{"formula": "Si", "case": "In_Si-Cr_i complex, overall spin moment 4 μB when the defect charge is +1, 5 μB when it is 0", "xc": "DD-r2SCAN", "remark": "the carrier changes its orbital on the way; such barriers missed their lab check, and real ones can be far lower", "Marcus electron-capture barrier, q = +1 [eV]": 1.64, "nonradiative hole capture barrier in the Marcus approximation, charge state 0 before capture [eV]": 0.18}
{"formula": "monoclinic ZrO2", "case": "Pt_Zr center, overall spin moment 0 μB when the defect charge is 0, 1 μB when it is -1", "xc": "hybrid DFT (HSE06)", "remark": "one charge is never the lowest (negative U); such barriers missed their lab check, and real ones can be far lower", "Marcus electron-capture barrier, q = 0 [eV]": 0.04}
{"formula": "cubic C", "sg": "Fd-3m", "case": "O_C center, overall spin moment 1 μB when the defect charge is +1, 0 μB when it is 0", "xc": "DD-r2SCAN", "remark": "the spin is unsure; may be a broken-symmetry spin state; other motions may carry the capture; the carrier changes its orbital on the way; such barriers missed their lab check, and real ones can be far lower", "nonradiative hole capture barrier in the Marcus approximation, charge state 0 before capture [eV]": 0.31}
{"formula": "monoclinic HfO2", "sg": "P2_1/c", "case": "Fe_i center, overall spin moment 3 μB when the defect charge is +1, 2 μB when it is 0", "xc": "DFT (r2SCAN)", "remark": "the carrier changes its orbital on the way; one vibration describes it poorly; the host also self-traps holes; such barriers missed their lab check, and real ones can be far lower", "nonradiative hole capture barrier in the Marcus approximation, charge state 0 before capture [eV]": 1.84}
{"formula": "beta-Ga2O3", "sg": "C2/m", "case": "interstitial H next to interstitial O, net spin 1 μB at charge 0 and 0 μB at charge -1, in a metastable form at charge 0", "xc": "HISS", "remark": "one charge is never the lowest (negative U); the host also self-traps holes; such barriers missed their lab check, and real ones can be far lower", "nonradiative hole capture barrier in the Marcus approximation, charge state -1 before capture [eV]": 0.00}
{"formula": "4H-SiC", "case": "N_C-N_i complex, quasi-cubic (k) C site, total magnetic moment 1 μB for q = +1 and 0 μB for q = 0, metastable configuration for q = 0", "xc": "hybrid DFT (HSE06)", "remark": "it has rearranged away from the named sites; other motions may carry the capture; the carrier changes its orbital on the way; such barriers missed their lab check, and real ones can be far lower", "Marcus electron-capture barrier, q = +1 [eV]": 0.07}
{"formula": "GaP", "case": "V_P center, overall spin moment 1 μB when the defect charge is +2, 0 μB when it is +1", "xc": "HISS", "remark": "one charge is never the lowest (negative U); other motions may carry the capture; such barriers missed their lab check, and real ones can be far lower", "Marcus electron-capture barrier, q = +2 [eV]": 0.88}
{"formula": "anatase (TiO2)", "case": "Fe_Ti center, overall spin moment 4 μB when the defect charge is +2, 3 μB when it is +1", "xc": "HISS", "remark": "the same atoms are lower as another defect; the spin is unsure; a lower electronic state was found; such barriers missed their lab check, and real ones can be far lower", "Marcus electron-capture barrier, q = +2 [eV]": 0.68}